Simulation summary

With PBEsol, we obtain for AsBr3Sr3 [Pm-3m] an orientationally averaged electronic relative permittivity εr,∞ of 5.016, an orientationally averaged refractive index in the long-wavelength limit of 2.240 and a birefringence n∥ − n⊥ relative to the optic axis of 0.000.

With PBE, we obtain for an yttrium-on-zirconium substitution (site 1 of 3) in ordered Hf0.25Zr0.75S2 [Pm] (1 in 6) a theoretical widest gap in the density of states around EF of 1.015 eV and a theoretical gap between the highest occupied and lowest unoccupied levels of 0.000 eV.

Calculations on an aluminum-on-silicon substitution in titanium orthosilicate [Cmmm] (25% Al) with r2SCAN yield a theoretical widest gap in the density of states around EF of 1.827 eV and a theoretical gap between the highest occupied and lowest unoccupied levels of 0.000 eV.

Calculations on CaO6PbRuTi [I-4] with LDA (remark: doubtful: it includes the strain energy of another functional's geometry) yield a ΔHf of -2.4 eV per atom.

Calculations on an aluminum-on-platinum substitution (next to 6 Se) in Pt3S2Se4 [P-3m1] (1 in 12) with GFN1-xTB (tight binding) yield a density of states within about 0.4 eV of the Fermi energy of 0.305 states/eV per atom.

Calculations on a neutral nitrogen monovacancy (site 1 of 8) in ordered Ge2.5Si0.5N4 [Pm] (28-atom cell) with LDA (remark: doubtful) yield a total spin moment per cell of 0.211 μ_B and a maximum atom-resolved spin moment of 0.060 μ_B.

With MACE-MPA-0 (machine-learned potential), we obtain for a neutral Al vacancy (site 1 of 4) in TiTaAl4 [Amm2] (36-atom cell, from the pure elements) a defect formation enthalpy ΔHf of 1.5 eV.

Calculations on a sheet of MoSeTe [Pnma] (1 layer) with LDA yield an ionization energy of 5.3 eV.

With r2SCAN, we obtain for CuNiS8Zn2 [P-1] a mean bond length at the Cu site for 6-fold coordination of 2.457 Å.

With PBE, we obtain for a bismuth-on-molybdenum substitution (next to 6 S) in molybdenum sulfide selenide [P-3m1] (1 in 12) (remark: doubtful) a total spin moment per cell of 0.002 μ_B and a maximum atom-resolved spin moment of 0.000 μ_B.

Experiment gives HfB2 (P6/mmm) a formation enthalpy of -336.2 kJ/mol, or -1.161 eV/atom (hexagonal). With LDA, we obtain for hexagonal hafnium diboride (remark: doubtful: it includes the strain energy of another functional's geometry) a ΔHf of -1.1 eV per atom.

With PBEsol, we obtain for a KO2Sc(11-20) slab [R-3m] (8.0 Å film) an electron affinity of 1.1 eV.

With PBEsol, we obtain for a sheet of Br5ClCrTi an ionization energy of 5.0 eV.

Calculations on NbS3TeW [P3m1] with PBE+D3(BJ) (remark: doubtful) yield a density of states within about 0.4 eV of the Fermi energy of 0.485 states/eV per atom.

Calculations on Hf2TiC3 [I4/mmm] with r²SCAN+D3(BJ) yield a density of states within about 0.4 eV of the Fermi energy of 0.129 states/eV per atom.

With r²SCAN+rVV10, we obtain for a neutral oxygen monovacancy in chromatite (calcium chromate) (36-atom cell, from the pure elements) (remark: doubtful: it includes the strain energy of another functional's geometry) a defect formation enthalpy ΔHf of 4.1 eV.

With r2SCAN, we obtain for a neutral Hf-on-Ta antisite (site 2 of 2) in HfTa2NbC4 [P2/m] (32-atom cell) a density of states within about 0.4 eV of the Fermi energy of 0.281 states/eV per atom.

Calculations on As2CrMn [Pmc21] with SevenNet-l3i5 (machine-learned potential) (remark: without LO-TO splitting) yield a highest Γ-point phonon frequency of 240 cm^-1.

With r2SCAN, we obtain for a pyrite-type ruthenium ditelluride(001) slab (12.8 Å film) a specific surface energy of 0.9 J/m^2.

With PBE+D3(BJ), we obtain for a chlorine-on-selenium substitution (3-fold site) in paraguanajuatite (bismuth selenide) (under -1% of biaxial strain in the (0001) plane, 16.7% Cl) a lattice parameter a of 4.104 Å, a lattice parameter c of 29.00 Å, an average bond length at the dopant site (3 nearest neighbors) of 2.903 Å and a lattice volume change on a per-atom basis of 1.329 %.

With PBE, we obtain for the (100) surface of YSc4N5 [C2/m] (14.1 Å film) an electron affinity of 3.5 eV.

With PBE, we obtain for Cd substituting for Al (next to 2 Cu and 5 Pt) in Pt3CuAl4 [R3] (12.5% Cd) a lattice parameter a of 6.952 Å, a lattice parameter c of 8.529 Å, an average bond length at the dopant site (7 nearest neighbors) of 2.763 Å and a lattice volume change on a per-atom basis of 2.756 %.

With PBE, we obtain for a manganese aluminum boride MAB phase(100) slab (7.2 Å film) a workfunction of 4.5 eV.

With PET-OMAD-S (machine-learned potential), we obtain for GePb3ScTa [C2] a highest Γ-point phonon frequency of the simulation cell of 250.4 cm^-1.